DFT results

| Compound | Case | Method | Remark | Adatom-site segregation energy from layer 6, negative if favorable [eV] | E_seg (layer 6 → layer 2), negative if favorable [eV] | Segregation energy from the sixth to the fourth atomic layer, negative if favourable [eV] |
|---|---|---|---|---|---|---|
| clean AlN(0001̄) 2x2, Al adatom model | neutral B atom on Al's site, 1.00 nm² cell | ωB97M-V//r2SCAN+rVV10 | r2SCAN+rVV10 missed its lab check | -1.65 | -0.91 | -0.13 |
| H-covered GaN(0001)-(2×2) surface with N adatoms | neutral Sb atom on N's site, 1.05 nm² cell | RPBE//r2SCAN+rVV10 | r2SCAN+rVV10 missed its lab check; includes a rearrangement of the surface | -5.72 | -6.53 | -0.50 |